Calculated properties

| crystal | system | theory | remark | +1/-1 ionization level above the VBM of bixbyite In₂O₃ [eV] | +1/-2 ionization level above the VBM of bixbyite In₂O₃ [eV] |
|---|---|---|---|---|---|
| an In vacancy with added H near the interface of amorphous Al2O3 on bixbyite In2O3(001) | 3.7 Å into the bixbyite In2O3 from interface 1 | DFT (r2SCAN) | one site in one model; the same calculation in HSE06 missed its lab check | 0.63 | 0.63 |